Within r2SCAN meta-GGA, Ca7V4O17 [R-3m] is found to have an energy of formation of -3.02 eV/atom.